RbBe3H7 (P3m1) was studied in r2SCAN+rVV10, where its crystal density equals 1.65 g/cm³ and its cohesive energy (E_coh) equals 2.68 eV atom⁻¹. Within vdW-DF-cx, LuIrOSe2 (P-3m1) is found to have a crystal density of 9.98 g/cm³ and an E_hull (compound itself excluded from the hull) of 145 meV atom⁻¹.